reaction MoH2Cp2* + O* → MoH2(cyclo[CCHCHCHCH])(Cp)* + OH* on Mo(321) precovered with 10.8 O per nm², supercell area of 1.67 nm² by r2SCAN+rVV10//rev-vdW-DF2 (remark: the same calculation in rev-vdW-DF2 missed its lab check on clean surfaces' barriers; an adsorbate's ring lies on the surface, and has nearly left its metal; an adsorbed state may be short-lived; it may split as it lands; the barrier may be far too high, as the path may not begin at the reactant's lowest pose) → activation barrier from the separately adsorbed reactants 2.26 eV
the reaction cyclo[CCH(O)CH2CH2CHCHCH2CH2]* + O* → cyclo[CCH(O)CH2CH2CCHCH2CH2]* + OH* on Rh(100) by RPBE//rev-vdW-DF2 → activation barrier from the separately adsorbed reactants 1.23 eV
the reaction Ir(EtCp)* + O* → Ir(cyclo[C(CH2CH2)CHCHCHCH])* + OH* on Ir(100) by r2SCAN+rVV10//rev-vdW-DF2 (remark: the same calculation in rev-vdW-DF2 missed its lab check) → activation barrier from the separately adsorbed reactants 1.08 eV
the reaction Ni(tmeda)Cl* + AlH(CH3)2Cl* → Ni(tmeda)(CH3)Cl* + AlH(CH3)Cl* on Al-terminated NiAl(100), tmeda: tetramethylethylenediamine by rev-vdW-DF2 (remark: this method missed its lab check; a bond is so stretched that an adsorbate may be little more than its pieces; only an estimate, as no saddle converged) → activation barrier from the separately adsorbed reactants 0.90 eV
HfBr4* + SiCl3* → HfBr3* + SiBrCl3* on the Si-terminated HfSi(210) surface, Miller indices referred to axes b < c < a by RPBE//rev-vdW-DF2 (remark: only an estimate, as no saddle converged) → activation barrier from the separately adsorbed reactants 1.78 eV
reaction Ru(tmm)(CO)3* + O* → Ru(CH2C(CH)CH2)(CO)3* + OH* on Ru(10-15) precovered with 8.9 O per nm², 1.69 nm² cell, tmm: trimethylenemethane by RPBE//rev-vdW-DF2 (remark: the layer rearranges into a higher form than its reference, and a lower one may exist; an adsorbed state may be short-lived; the layer rearranges into a lower form than its reference; the layer has a lower arrangement that the search missed; the barrier may be far too high, as the path may not begin at the reactant's lowest pose; the search may have missed a lower arrangement of the layer) → activation barrier from the separately adsorbed reactants 1.60 eV
NH3* + F* → NH2* + HF* over Al/Cu-terminated η2-CuAl(001), axes labelled so that b < c < a by RPBE//rev-vdW-DF2 (remark: a lower minimum lies just before the saddle) → activation barrier from the separately adsorbed reactants 1.86 eV
reaction Ni(acac)2* + H* → Ni(acac)* + Hacac* on Al-terminated Ni2Al3(10-11), Hacac: acetylacetone (enol), acac: acetylacetonate by rev-vdW-DF2 (remark: this method missed its lab check; a much lower path may exist; only an estimate, as no saddle converged) → activation barrier from the separately adsorbed reactants 3.16 eV
reaction Hf(CH3)(NH2)Cp2* + H* → Hf(NH2)Cp2* + CH4* on Hf/N-terminated HfN(100) by optB88-vdW//rev-vdW-DF2 (remark: the same calculation in rev-vdW-DF2 missed its lab check) → activation barrier from the separately adsorbed reactants 1.89 eV
reaction AlF* + H* → Al* + HF* on Al-terminated D023-ZrAl3(110) by RPBE//rev-vdW-DF2 (remark: a lower path, on which other bonds change too, may exist) → activation barrier from the separately adsorbed reactants 2.12 eV
the reaction AlH3* + CuI* → AlH3I* + Cu* on Al/Cu-terminated θ-CuAl2(101) by r2SCAN+rVV10//rev-vdW-DF2 (remark: the same calculation in rev-vdW-DF2 missed its lab check; further bonds break past the saddle) → activation barrier from the separately adsorbed reactants 0.23 eV
the reaction Sc(Me-amd)2* + H* → Sc(Me-amd)* + HMe-amd* on Sc/Si-terminated ScSi(010) (axes c < a < b), HMe-amd: N,N'-dimethylacetamidine, Me-amd: N,N'-dimethylacetamidinate by rev-vdW-DF2 (remark: this method missed its lab check; the saddle is only one stage's, and another may be higher; DFT didn't follow the whole path) → activation barrier from the separately adsorbed reactants 2.88 eV